Formula; Symmetry; System; Method; Remark; Result
AlGaNAs; P3m1; +4.5% axial strain in the [1-100] direction; PBEsol; doubtful; ΔE vs. the undeformed cell 7.494 meV/atom
anatase titania; I4_1/amd; +0.5% axial strain in the [110] direction; PBEsol; -; "ΔE vs. the undeformed cell 0.147 meV/atom; uniaxial stress (tension positive) 0.833 GPa"